{"compound": "rhombohedral HfS6SnTi", "space_group": "R3", "method": "N12-SX", "me* [m_0]": 0.78}
{"compound": "hexagonal Mo3Ru4W", "space_group": "P-6m2", "system": "(11-20) surface, 4.1 Å film", "method": "AM05", "N(E) within ~0.2 eV of EF [states/eV per atom]": 1.260}
{"compound": "monoclinic AlAsIn5P5", "space_group": "Cm", "system": "C-on-P substitution (site 1 of 5), 1 in 15", "method": "HSE", "calculated largest energy gap near the Fermi level [eV]": 1.307, "calculated energy of the lowest unoccupied state relative to the highest occupied state [eV]": 0.000}
{"compound": "Y5W2S12", "space_group": "C2/m", "method": "DFT-LDA", "remark": "doubtful: a missing or small moment may come from starting with too little spin, or none", "N(E) within ~0.4 eV of EF [states/eV per atom]": 0.276}
{"compound": "rhombohedral Cd2Hg2STe3", "space_group": "R3m", "system": "(11-20) surface, 11.2 Å film", "method": "HSEsol", "remark": "doubtful: it includes the strain energy of another functional's geometry", "surface energy per unit area [J m-2]": 0.19}
{"compound": "2H-NbS2", "space_group": "P63/mmc", "system": "Se-on-S substitution, 1 in 16", "method": "r2SCAN+D3(BJ)", "lattice parameter a [Å]": 3.345, "unit-cell edge length c [Å]": 11.96, "average distance from the impurity site to the 3 nearest atoms [Å]": 2.617, "relative variation of the volume per atom [%]": 0.856}
{"compound": "tetragonal Fe2MnNi", "space_group": "I4/mmm", "system": "(100) surface, 3.5 Å film", "method": "HISS", "remark": "doubtful: it includes the strain energy of another functional's geometry", "surface energy per unit area [J m-2]": 0.76}
{"compound": "triclinic As4In7PSb2", "space_group": "P1", "system": "neutral P-on-As antisite (site 4 of 4), 28-atom cell", "method": "GGA-PBEsol", "calculated energy of the lowest unoccupied state relative to the highest occupied state [eV]": 0.000}
{"compound": "tetragonal As2PdZr", "space_group": "P4/nmm", "system": "(100) surface, 7.7 Å film", "method": "r2SCAN+D3(BJ)", "calculated Eg [eV]": 0.00}
{"compound": "monoclinic Li2Na2NpO5", "space_group": "Cm", "method": "MACE-MPA-0 (machine-learned potential)", "cell volume per atom [Å³/atom]": 12.2}
{"compound": "Sc3SnCN", "space_group": "P-3m1", "system": "neutral Sc-on-Sn antisite, 36-atom cell", "method": "GGA-PBEsol", "remark": "doubtful: the average over energy may be far from the value at the Fermi level itself, and can even change the other way", "N(E) within ~0.4 eV of EF [states/eV per atom]": 0.429}
{"compound": "tetragonal La3RhSe2", "space_group": "I4/mmm", "system": "(001) surface, 8.9 Å film", "method": "r²SCAN", "vacuum work function [eV]": 2.72}
{"compound": "orthorhombic Ga2N4SnZn", "space_group": "Pmm2", "system": "Pb-on-Sn substitution, 1 in 4", "method": "r²SCAN", "substitution energy E_sub [eV]": 1.92}
{"compound": "monoclinic Hf3PtS4Te4", "space_group": "P2/m", "method": "DFT-LDA", "N(E) within ~0.4 eV of EF [states/eV per atom]": 0.288}
{"compound": "monoclinic Ag2Au8InSn", "space_group": "C2/m", "method": "WC", "remark": "doubtful: it includes the strain energy of another functional's geometry", "energy of mixing ΔE_mix (reference states: Au4AgIn and Au4AgSn, both in space group C2/m) [meV atom⁻¹]": 0.165}
{"compound": "monoclinic As3Ga6NP2", "space_group": "Pm", "system": "S-on-N substitution, 1 in 4", "method": "GGA-PBEsol", "substitution energy E_sub [eV]": -1.71}
{"compound": "monoclinic GdO4Ta", "space_group": "P2/c", "system": "vanadium-on-Ta substitution, 1 in 4", "method": "HSE", "remark": "doubtful: it includes the strain energy of another functional's geometry", "substitution energy E_sub [eV]": 2.38}
{"compound": "hexagonal BiPSc2", "space_group": "P63/mmc", "system": "Sb-on-Bi substitution, 1 in 8", "method": "HSE", "substitution energy E_sub [eV]": -0.58}
{"compound": "monoclinic Au4In", "space_group": "C2/m", "system": "neutral In vacancy, 30-atom cell, In-rich", "method": "HSE", "remark": "doubtful: it includes the strain energy of another functional's geometry", "ΔEf [eV]": 1.27}
{"compound": "cubic Ir3V", "space_group": "Pm-3m", "system": "In-on-Ir substitution, 1 in 24", "method": "HISS", "N(E) within ~0.4 eV of EF [states/eV per atom]": 0.339}
{"compound": "cubic FeMgPtRh", "space_group": "F-43m", "system": "(110) surface, 8.6 Å film", "method": "r²SCAN", "surface energy per unit area [J m-2]": 1.65}
{"compound": "Ca2TiO4", "space_group": "Fddd", "system": "neutral Ca vacancy, 28-atom cell", "method": "vdW-DF2", "calculated largest energy gap near the Fermi level [eV]": 3.813, "calculated energy of the lowest unoccupied state relative to the highest occupied state [eV]": 0.000}
{"compound": "CaPt2", "space_group": "P63/mmc", "system": "(10-10) surface, 4.6 Å film", "method": "SOGGA", "remark": "doubtful: it includes the strain energy of another functional's geometry", "surface energy per unit area [J m-2]": 1.53}
{"compound": "rhombohedral Fe3Ni", "space_group": "R-3m", "method": "PBEsol+SOC", "N(E) within ~0.2 eV of EF [states/eV per atom]": 0.900, "maximum spin magnetic moment on a single atom [μB]": 2.544, "largest orbital moment magnitude on any atom [μB]": 0.056}